Within PET-MAD-S 1.6 (machine-learned potential), Si3Ge2Sn in Imm2, no. 44 is found to have a volume per atom of 23.3 Å3/atom.

Within PET-MAD-S 1.6 (machine-learned potential), W3MoO12 in P4/mmm (remark: without LO-TO splitting) is found to have an ω_max(Γ) of 965 cm-1.